Simulation summary

gaseous SeCl(OMe), name: chloro(methoxo)selenium | binary-encounter-Bethe (BEB) theory on G0W0 levels//ωB97X-D3(BJ) (remark: not checked against measurements) | electron energy at the peak of the ionization cross section 72 eV
SiCl₃CH₃(ads) → CH₃(ads) + SiCl₃(ads) on mixed-terminated (Si/Ti) Ti₅Si₃(0001) | RPBE//rev-vdW-DF2 (remark: the program warned about an electronic state; only an estimate, as no saddle converged; the reactant is unbound in this method, so this means little) | activation barrier from the adsorbed reactant 0.42 eV
V_Ga near the interface of SiO₂ on the polar faces of Al₀.₂₅Ga₀.₇₅N, Al₀.₂₅Ga₀.₇₅N (000-1) N-face against SiO₂, interface 2, 3.9 Å into Al₀.₂₅Ga₀.₇₅N, site bonded to 4 N | TASK (remark: one site in one model; the defect moves or rebonds away from this site; the same calculation in HSE06 missed its lab check) | transition level above valence band of Al0.25Ga0.75N (+2/0) 0.63 eV
the reaction NiCp(NO)* → Ni(Cp)* + NO* on Al/Ni-terminated NiAl(110) precovered with 12.8 Al per nm², 0.94 nm² cell | harmonic transition-state theory on optB88-vdW//rev-vdW-DF2 (remark: the same calculation in rev-vdW-DF2 missed its lab check on clean surfaces' barriers; the surface itself rearranges; may be too fast, as any rise to the separated fragments isn't counted) | log10 of the forward rate constant in s⁻¹ (200 °C) 4.5 | log10 of the forward rate constant in s⁻¹ (300 °C) 5.9 | log10 of the forward rate constant in s⁻¹ (400 °C) 6.8 | log10 of the reaction probability per collision from the gas (300 °C) 0.0
ZrO₂(-111) (monoclinic, hydroxylated, bridging OH at 4.5 nm⁻²), C atom (bonded to H and 2 C; one of 3 alike) of intact adsorbed HfCp(NMe2)3, coverage 0.75 × 10¹⁴ cm⁻² | PBEsol ΔSCF on r²SCAN+rVV10 geometries (remark: not checked against measurements; partly dissociated, with a bond stretched by over 18%; at best metastable, as a reacted form is lower; a bond of the surface opens) | core-level C 1s binding-energy shift (relative to C bonded to H, 2 C and Hf in gaseous HfCp(NMe2)3) -1.62 eV
polar orthorhombic (Pca21) HfO2 with Lu on 6.25% of the cation sites and compensating vacancies on 1.56% of the O sites, clamped to the polar phase's (111) plane at 0% biaxial strain, in its own lowest orientation, one quasi-random Hf30Lu2O63 cell | HSE06 on r²SCAN+rVV10 geometries (remark: not checked against measurements) | highest filled level relative to the polar Pca21 film's (aligned at the anions) 0.00 eV | lowest empty level relative to the polar Pca21 film's (aligned at the anions) 0.00 eV
C₂H₆ on the (101) face of Al/Cu-terminated θ-CuAl₂ | RPBE//rev-vdW-DF2 (remark: the same calculation in rev-vdW-DF2 missed its lab check) | adsorption energy (negative if bound) 0.10 eV | formation energy (against CH4(g) and H2(g)) 0.93 eV
gaseous TeCl(NHtBu), name: (tert-butylamido)chlorotellurium | binary-encounter-Bethe (BEB) theory on G0W0 levels//ωB97X-D3(BJ) (remark: not checked against measurements) | total electron-impact ionization cross section at 70 eV 23.1 Å² | total electron-impact ionization cross section at 100 eV 22.0 Å² | total electron-impact ionization cross section at 200 eV 16.9 Å² | total electron-impact ionization cross section at 500 eV 9.67 Å² | total electron-impact ionization cross section at 1000 eV 5.80 Å²
decomposition of surface-bound SiHCl₃ to surface-bound SiHCl₂ and Cl on Si-terminated Mo₃Si(110) bearing an Cl precoverage of 8.9 per nm², cell cross-section 1.35 nm^2 | harmonic transition-state theory on RPBE//rev-vdW-DF2 (remark: the saddle has no imaginary mode on a rigid slab; the surface itself rearranges; the layer rearranges into a higher form than its reference, and a lower one may exist; DFT didn't follow the whole path; the saddle is mainly another motion than the bond's breaking) | log10 of the reaction probability per collision from the gas (300 °C, if the layer doesn't block it) -49.4
InAl3As4 (P-43m), P on Al's site, an ordered alloy | r²SCAN with HSE06 band edges (remark: a charge may not be stable) | lowest stable charge -2 e
gas-phase conversion of CuI to Cu(SiCl₃) via silylation by SiHCl₃ with release of HI | r²SCAN-D4//ωB97X-D3(BJ) (remark: not checked against measurements) | reaction enthalpy at 298 K 81.2 kJ/mol
the reaction H2O* → OH* + H* on Rh(211) precovered with 1.7 hfac per nm², 1.78 nm² cell, hfac: hexafluoroacetylacetonate | r²SCAN+rVV10//rev-vdW-DF2 (remark: the same calculation in rev-vdW-DF2 missed its lab check on clean surfaces' barriers; the layer has a lower arrangement that the search missed; counts from the reactant's rearranged layer; the search may have missed a lower arrangement of the layer; the slab's lower magnetic state isn't used; the clean surface's cell may differ in width) | energy of the transition state less that on the clean surface, both relative to the gas 0.11 eV
rs-Al₀.₆₇Sc₀.₃₃N with 2.08 cation% Ca and 2.08 cation% Si, 0 GPa, Al₃₀Sc₁₆SiCaN₄₈ quasirandom supercell, single configuration | LDA (remark: the same calculation in r2SCAN+rVV10 missed its lab check) | energy relative to the wurtzite phase 28.2 meV per formula unit
4H-SiC (P6₃mc), fluorine–silicon defect pair (Fᵢ–Si_{C}), C site with quasi-cubic stacking, spin magnetic moments of 1 μB in the +2 charge state and 0 μB in the +1 charge state, with the +1 state in a metastable atomic configuration | HISS (remark: one charge is never the lowest (negative U); such barriers missed their lab check, and real ones can be far lower) | Marcus capture barrier (electron capture at charge +2) 1.83 eV | classical capture barrier from the configuration-coordinate curves (hole capture at charge +1) 0.02 eV | Marcus capture barrier (hole capture at charge +1) 0.03 eV
cubic Y₂O₃, vacancy–germanium defect pair (V_{Y}–Ge_{Y}), charge -1, spin 1/2, on the Y site with 6 O at a mean 2.28 Å and the Y site with 6 O at a mean 2.28 Å, about C1 symmetry, nucleus: O with 1 Ge at 1.81 Å and 3 Y at 2.42 to 2.50 Å, 2.89 Å from the atom with the most spin | r²SCAN on HSE06 geometries (remark: this charge is never the stable one; in a test radical the isotropic part was over 25% off the all-electron value) | isotropic ¹⁷O hyperfine coupling a -2.66 MHz | axial ¹⁷O hyperfine coupling b (A∥ = a + 2b) -4.21 MHz
a-InGaO (In:Ga = 1:5), Ga atom (with a share of the trapped electrons; neighbours O at 1.89, 1.95 and 1.97 Å; nearest metal Ga at 2.52 Å; 1.97 Å from the defect) at an O vacancy holding one H (charge -1; as H on metal; the missing O was bonded to 1 In and 2 Ga; nearest metals Ga at 1.3 Å, Ga at 2.0 Å, In at 2.2 Å, Ga at 3.5 Å and Ga at 3.6 Å) | HSE06 ΔSCF on r²SCAN geometries (remark: not checked against measurements; a learned potential made the glass; metals trap two of the electrons, and in HSE06 such forms are almost never as stable as charge +1; without the cell's charged background, about 0.2 eV higher per unit of positive charge) | core-level Ga 2p binding-energy shift (relative to its element's mean in the defect-free film) -1.24 eV